Computed values

Task: estimate the r²SCAN+rVV10 with HSE06 band edges result for P-43m Cu3TaSe4(100) on Fd-3m Si(100).
Answer: valence offset (film less substrate) -0.902 eV and conduction offset (film less substrate) 0.377 eV

Task: estimate the r²SCAN+rVV10 with HSE06 band edges result for a cubic ZnS(110)/perovskite GdGaO3(001) stack, coincidence cell 2 (remark: 4f levels left out).
Answer: valence offset (film less substrate) 1.74 eV and conduction offset (film less substrate) -0.678 eV

Q: What does r²SCAN+rVV10 with HSE06 band edges give for a rhombohedral TlErS2(0001)/hexagonal CaAgP(0001) stack (remark: 4f levels left out)?
A: The valence offset (film less substrate) is -1.32 eV and the conduction offset (film less substrate) is 0.353 eV.

Task: estimate the r²SCAN+rVV10 with HSE06 band edges result for a trigonal Si3N4(10-10)/cubic ScAuSn(110) stack.
Answer: valence offset (film less substrate) -2.58 eV and conduction offset (film less substrate) 3.41 eV

Task: estimate the r²SCAN+rVV10 with HSE06 band edges result for a tetragonal CaO2(001)/hexagonal MoSe2(0001) stack.
Answer: valence offset (film less substrate) -1.12 eV and conduction offset (film less substrate) 2.59 eV

Task: estimate the r²SCAN+rVV10 with HSE06 band edges result for a trigonal CaCd2As2(10-11)/orthorhombic SrH2(011) stack, coincidence cell 2.
Answer: valence offset (film less substrate) 2.22 eV and conduction offset (film less substrate) -1.09 eV

Task: estimate the r²SCAN+rVV10 with HSE06 band edges result for a hexagonal BeO(0001)A/rhombohedral LaAlO3(10-11) stack, coincidence cell 2.
Answer: valence offset (film less substrate) -3.88 eV and conduction offset (film less substrate) 0.472 eV

Task: estimate the r²SCAN+rVV10 with HSE06 band edges result for an orthorhombic Ag3PS4(010)/hexagonal ZnS(10-10) [4H polytype] stack.
Answer: valence offset (film less substrate) 0.443 eV and conduction offset (film less substrate) -0.703 eV

Q: What does r²SCAN+rVV10 with HSE06 band edges give for P63/mmc GaSe(0001) on P63/mmc InGaO3(0001)?
A: The valence offset (film less substrate) is 2.23 eV and the conduction offset (film less substrate) is 0.726 eV.

Task: estimate the r²SCAN+rVV10 with HSE06 band edges result for an antiperovskite Na3OCl(100)/sodalite-type Ca4Al6O13(100) stack.
Answer: valence offset (film less substrate) 2.75 eV and conduction offset (film less substrate) 0.811 eV

Q: What does r²SCAN+rVV10 with HSE06 band edges give for a hexagonal SrAgP(10-10)/cubic GaAs(110) stack?
A: The valence offset (film less substrate) is 0.532 eV and the conduction offset (film less substrate) is 0.169 eV.

Task: estimate the r²SCAN+rVV10 with HSE06 band edges result for an orthorhombic PdF4(110)/hexagonal WSe2(0001) stack.
Answer: valence offset (film less substrate) -2.03 eV and conduction offset (film less substrate) -0.494 eV

Q: What does r²SCAN+rVV10 with HSE06 band edges give for an orthorhombic GeS(100)/hexagonal WS2(0001) stack?
A: The valence offset (film less substrate) is 0.347 eV and the conduction offset (film less substrate) is 0.532 eV.

Q: What does r²SCAN+rVV10 with HSE06 band edges give for F-43m ZnS(110) on P2/c GdTaO4(010) (remark: 4f levels left out)?
A: The valence offset (film less substrate) is 2.36 eV and the conduction offset (film less substrate) is 0.158 eV.

Task: estimate the r²SCAN+rVV10 with HSE06 band edges result for an orthorhombic MgTe2O5(001)/cubic BaSnO3(110) stack.
Answer: valence offset (film less substrate) 1.23 eV and conduction offset (film less substrate) 1.92 eV

Task: estimate the r²SCAN+rVV10 with HSE06 band edges result for a brownmillerite-type Ca2Al2O5(110)/tetragonal SnO2(100) stack.
Answer: valence offset (film less substrate) 2.27 eV and conduction offset (film less substrate) 4.70 eV

Task: estimate the r²SCAN+rVV10 with HSE06 band edges result for a rhombohedral CuGaO2(01-12)/half-Heusler VFeSb(100) stack.
Answer: valence offset (film less substrate) -1.32 eV and conduction offset (film less substrate) -0.319 eV

Task: estimate the r²SCAN+rVV10 with HSE06 band edges result for R-3c Al2O3(0001) on R-3m Sr3V2O8(0001).
Answer: valence offset (film less substrate) -0.336 eV and conduction offset (film less substrate) 2.63 eV

Q: What does r²SCAN+rVV10 with HSE06 band edges give for an orthorhombic ScAlO3(100)/cubic GaAs(110) stack?
A: The valence offset (film less substrate) is -3.63 eV and the conduction offset (film less substrate) is 1.60 eV.

Q: What does r²SCAN+rVV10 with HSE06 band edges give for Fm-3m MgSe(100) on Pm-3m SrTiO3(100), fit 2?
A: The valence offset (film less substrate) is 2.34 eV and the conduction offset (film less substrate) is 1.54 eV.

Task: estimate the r²SCAN+rVV10 with HSE06 band edges result for F-43m BeS(110) on Pnma Sr3SiO(010), fit 3.
Answer: valence offset (film less substrate) -3.45 eV and conduction offset (film less substrate) -0.0557 eV

Task: estimate the r²SCAN+rVV10 with HSE06 band edges result for R-3m RbNdS2(10-11) on Fd-3m Si(110) (remark: 4f levels left out).
Answer: valence offset (film less substrate) -1.88 eV and conduction offset (film less substrate) 0.0755 eV

Task: estimate the r²SCAN+rVV10 with HSE06 band edges result for a monoclinic Cu2SnS3(010)/monoclinic Y2SiO5(20-1) stack.
Answer: valence offset (film less substrate) 3.55 eV and conduction offset (film less substrate) -2.41 eV

Task: estimate the r²SCAN+rVV10 with HSE06 band edges result for a trigonal InSiTe3(0001)/cubic SnF3(111) stack.
Answer: valence offset (film less substrate) 1.76 eV and conduction offset (film less substrate) -1.34 eV